DFT results

compound & space group & system & method & remark & result \\
\hline
hexagonal YGaO$_3$ & P6$_3$cm & - & HSE06 hybrid DFT & - & calculated band gap 4.8 eV \\
LaSn & Cmcm & (001) surface, 11.0 Å film & HSE06 hybrid DFT & doubtful: it includes the strain energy of another functional's geometry & surface energy 0.8 J/m2 \\
NaAgCd$_2$In$_2$S$_6$ & Pm & - & PET-MAD-S 1.6 (machine-learned potential) & - & volume 26 Å³/atom \\
AgSnMnTe$_3$ & P2$_1$/m & (001) surface, 9.3 Å film & HISS & - & net moment 0.7 μB/atom \\
La2PtGa & P21/m & (100) surface, 5.7 Å film & r2SCAN+SOC & doubtful: it includes the strain energy of another functional's geometry & surface energy 0.8 J/m2 \\
Hf$_5$Co$_2$Sb & Fmmm & - & HSE06 hybrid DFT & - & density of states within about 0.4 eV of the Fermi level 0.671 states/eV per atom \\
ordered Ir$_2$Si$_{0.75}$Ge$_{0.25}$ & Pm & - & MACE-MPA-0 (machine-learned potential) & - & bulk modulus 331 GPa \\
InRhF$_6$ & C2/m & - & r2SCAN+D3(BJ) & - & lattice constant a 5.148 Å; lattice constant b 8.193 Å; lattice constant c 5.115 Å \\
TaSi$_7$C$_8$ & Cm & neutral Si on the C site (Si$_{\mathrm{C}}$) (site 2 of 8), 32-atom cell, from the pure elements & DFT (PBEsol) & - & defect formation energy 3.6 eV \\
GaCl & C2/m & isolated sheet, 2 layers & DFT-LDA & - & electron affinity 4.3 eV \\
ordered Sn$_{0.5}$Ge$_{0.125}$Si$_{0.375}$ & R3m & In-on-Sn substitution (In$_{\mathrm{Sn}}$) (site 1 of 4), 1 in 16 & DFT (PBEsol) & - & lattice constant a 4.192 Å; lattice constant c 42.63 Å; mean distance from the doped site to its 4 nearest neighbours 2.726 Å; change in volume per atom -0.302 % \\
CrClBr2 & C2/m & sheet, 2 layers & r2SCAN+rVV10 & - & cleavage energy 0.2 J/m2 \\
SrPb$_2$Te$_3$ & P-3m1 & neutral Te vacancy (V$_{\mathrm{Te}}$) (next to 6 Pb), 24-atom cell, from the pure elements & HSE06 hybrid DFT & - & defect formation energy 2.5 eV \\
TaWMo$_2$C$_4$ & P3m1 & (11-20) surface, 4.4 Å film & r2SCAN meta-GGA & - & density of states within about 0.2 eV of the Fermi level 0.549 states/eV per atom \\
MnPd3Al4 & P4/mmm & - & r2SCAN+SOC & - & density of states within about 0.2 eV of the Fermi level 0.378 states/eV per atom; largest spin moment on one atom 2.945 μB; largest orbital moment on one atom, in size 0.009 μB \\
double perovskite Ca$_2$CoTeO$_6$ & - & - & DFT (PBEsol) & - & net moment 0.3 μB/atom \\